DFT results

RPBE run on barium zirconate [Pm-3m], cubic perovskite structure finished: lattice constant a = 4.261 Å
r2SCAN+rVV10 run on a single Rh adatom at a close-packed step of Ni(100) (remark: this method missed its lab check on metal adatoms) finished: adsorption energy at the step's foot, from the free atom (negative if bound) = -5.363 eV
r2SCAN meta-GGA run on amorphous In-Ga-Zn oxide (In:Ga:Zn = 1:3:6), 84 O atoms, defect-free, quenched sample 8 (remark: such values missed their lab check; a learned potential made the glass) finished: mean size of the quadrupole coupling C_Q of ¹⁷O (over all) = 3.74 MHz, mean size of the quadrupole coupling C_Q of ¹⁷O (over the 47 bonded to 3 metals) = 4.71 MHz, mean size of the quadrupole coupling C_Q of ¹⁷O (over the 37 bonded to 4 metals) = 2.51 MHz
r2SCAN on r2SCAN+rVV10 geometries run on α-cristobalite SiO2(101) with 4.9 single silanols per nm², O atom (in C10H28GeO2SbSi2; bonded to C and Ge; accepting an H bond from O; one of 2 alike) of the adsorbed product of the step O-Ge(OEt)3* + Sb(SiMe3)3 → O-Ge(OEt)2(Sb(SiMe3)2)* + SiMe3(OEt) (earlier: Ge(OEt)4 binds at O-H and loses OEt as EtOH), coverage 0.61 per nm² (remark: the product may have lower forms; less sure, as electrons probably drifted into a level that the hole pulls down) finished: Bader charge of O (with the core hole, counting its charge) = -0.71 e, adsorbate's gain of Bader electrons with the core hole (which overstates the charge transfer) = 0.12
HISS run on P on the Si site near the interface of HfO2 on Si(001), 3.1 Å into the Si from interface 1, the upper (001) face of Si against HfO2 (remark: one site in one model; one charge is only metastable; the same calculation in HSE06 missed its lab check) finished: transition level above valence band of Si (+1/0) = 1.47 eV, transition level above valence band of Si (0/-1) = 1.72 eV
optB86b-vdW on r2SCAN geometries run on molybdenum phosphide [P-6m2], In_P, rich limits set by the pure elements or spontaneous vacancies, ignoring other compounds (remark: not checked against measurements) finished: solution energy (Mo-rich, In from bulk In) = 2.13 eV, solution energy (P-rich, In from bulk In) = 3.50 eV
HSE06+D3(BJ) run on vacant O site near the amorphous SiO2/monolayer MoS2 interface, 7.5 Å into the amorphous SiO2 from interface 1, at a site bonded to 2 Si, Fermi level at the VBM of monolayer MoS2, against O2 molecules (remark: one site in one model; includes a wider rearrangement of the stack; not converged with the cell's size; not checked against measurements) finished: formation energy (charge +2) = 5.89 eV
DD-RSH-CAM run on 2H-MoS2 [P63/mmc], Si on S's site (remark: a charge may not be stable) finished: lowest stable charge = -2 e
PBEsol on HSE06 geometries run on alpha-quartz GeO2 [P3121], F on O's site next to Hf on Ge's site, charge 0, spin 1/2, about C1 symmetry, nucleus: Hf with 3 O at 1.90 to 1.93 Å and 1 F at 1.97 Å, part of the defect, 3.17 Å from the atom with the most spin (remark: this charge is never the stable one; the isotropic part lacks core polarization) finished: isotropic ¹⁷⁷Hf hyperfine coupling a = 52.9 MHz, axial ¹⁷⁷Hf hyperfine coupling b (A∥ = a + 2b) = 4.65 MHz
HSE06 hybrid DFT run on Al-vacancy defect near the interface of pseudomorphically strained Al0.5Ga0.5N on GaN(0001), 3.5 Å into the Al0.5Ga0.5N from interface 2, the N face, (000-1), of GaN against Al0.5Ga0.5N, at a site bonded to 4 N (remark: one site in one model) finished: net spin moment (charge state -2) = 1 μB, shortest distance across the vacancy, N-N (charge state -2) = 3.45 Å, largest Hirshfeld spin of one atom, on N (charge state -2) = 0.73 μB
r2SCAN+rVV10 run on P21/c monoclinic phase of Hf0.5Zr0.5O2 with Be dopants at 3.12% of cation sites and charge-neutralizing O vacancies at 1.56% of sites, clamped to the polar phase's (001) plane at 0% biaxial strain, in its own lowest orientation, one quasi-random Zr16Hf15BeO63 cell finished: mean Bader charge of O = -1.35 e
PBEsol ΔSCF on r2SCAN geometries run on w-aluminum nitride, (C_N + Sc_Al) complex, charge +3, atom: Sc with 3 N at 2.03 to 2.09 Å and 1 C at 2.38 Å, part of the defect (remark: such values missed their lab check, which had only other elements; an unsure alignment) finished: core-level Sc 2p binding-energy shift (relative to Sc on Al's site at charge 0) = 1.73 eV
r2SCAN meta-GGA run on amorphous InGaO_x (In/Ga = 2/1), In atom (bonded to 6 O; 3.41 Å from the defect) at interstitial H (charge +1; as a hydroxyl; nearest metals In at 2.5 Å, In at 2.6 Å, In at 2.7 Å, In at 2.7 Å and Ga at 3.2 Å) (remark: not checked against measurements; a learned potential made the glass; without the cell's charged background, about 0.2 eV higher per unit of positive charge; with the core hole its sign may differ) finished: initial-state In 1s binding-energy shift (relative to its element's mean in the defect-free film) = 0.06 eV, initial-state In 1s binding-energy shift (relative to the same atom without the defect) = 0.15 eV
PBE0-D3(BJ)//ωB97X-D3(BJ) run on gas-phase ligand exchange Rh(C2H4)2(acac) + AlCl3 → Rh(C2H4)2Cl + Al(acac)Cl2, acac: acetylacetonate (remark: not checked against measurements) finished: reaction enthalpy at 298 K = -85.7 kJ/mol
r2SCAN-D4//rev-vdW-DF2 run on the sublimation Yb2(dme)2(C3HF6O)6(s) → Yb2(dme)2(C3HF6O)6(g) (C3HF6O has SMILES [O-]C(C(F)(F)F)C(F)(F)F), molecular crystal, space group P21/c, 2 formula units per primitive cell, an ordered model of a disordered crystal (remark: the same calculation in rev-vdW-DF2 missed its lab check on differences between like compounds) finished: static sublimation energy (no vibrations) = 169.1 kJ/mol, sublimation enthalpy at 298 K (estimated as the static energy minus 2RT) = 164.2 kJ/mol, D4 dispersion part of the static sublimation energy = 101.7 kJ/mol
r2SCAN meta-GGA run on hexagonal boron nitride, (B_N + Mg_B) complex, at the measured lattice, charge +1, atom: N with 3 B at 1.47 to 1.48 Å and 1 Mg at 2.26 Å, 2.3 Å from the defect (remark: the vacancy's electrons may be shared out unevenly) finished: Bader charge of N (ground state) = -2.26 e, change in the Bader charge of N (from the perfect crystal) = -0.04 e